{"compound": "reaction AlH3(N(CH3)3)* → AlH2(N(CH3)3)* + H* on Al-terminated θ-CuAl2(001) precovered with 2.2 Me-amd per nm²", "system": "1.83 nm² cell, Me-amd: N,N'-dimethylacetamidinate", "method": "rev-vdW-DF2", "remark": "the layer has a lower arrangement that the search missed; the layer rearranges into a higher form than its reference, and a lower one may exist", "breaking Al-H bond distance at the TS [Å]": 2.80, "imaginary frequency of the transition state (magnitude, rigid slab) [cm^-1]": 317, "total net Bader charge of the adsorbed species in the TS geometry [e]": -1.18, "ZPVE correction to the forward barrier height [eV]": -0.09}